Computed values

At the r²SCAN level, ScPd6Sb in P4/mmm shows a formation energy per atom of -0.64 eV per atom.
According to r²SCAN, Cs2SrZn2SeS3 in Cm has a formation energy per atom of -1.47 eV per atom.
At the TM level, ScZrCdZn intermetallic in P4mm (remark: doubtful: it includes the strain energy of another functional's geometry) shows a formation energy per atom of -0.26 eV per atom.
According to SevenNet-l3i5 (machine-learned potential), magnesium beryllium lead arsenide (MgBePb2As4) in I-4 has a formation energy per atom of -0.09 eV per atom.